First-principles data

## low-density non-crystalline InGaZnO4 (mass density 5.24 g/cm³), O atom (bonded to 2 Ga and 1 Zn; to 2 Ga and 2 Zn without the defect; 3.96 Å from the defect) at interstitial H (charge -1; as H on metal; nearest metals In at 1.8 Å, In at 1.9 Å, Zn at 2.8 Å, Zn at 3.0 Å and Zn at 3.3 Å)
LAK on r2SCAN geometries results
remark: such values missed their lab check; a learned potential made the glass; usually not the lowest form at this charge; includes a lasting rearrangement of the glass
electric quadrupole coupling constant C_Q of the O-17 nucleus: 5.08 MHz